compound	symmetry	case	functional	remark	ΔEf [eV atom⁻¹]
BeAl2Te3Se	P1	-	LDA	doubtful: it includes the strain energy of another functional's geometry	-0.47
In3AlP3As	R3m	-	r²SCAN	-	-0.44
quaternary Heusler MnCoNiSn	F-43m	-	PET-OMat-S (machine-learned potential)	-	-0.14
NaCuAl2O4	R-3m	superlattice period 2 + 2	GGA-PBEsol	-	-2.25